{"compound": "α-Al2O3", "space_group": "R-3c, No. 167", "system": "carbon substituting for aluminum, q = -1", "method": "DFT (r2SCAN)", "Bader charge of one Al atom 3.2 Å from the defect center [e]": 2.52, "Bader charge of one Al atom 4.0 Å from the defect center [e]": 2.51}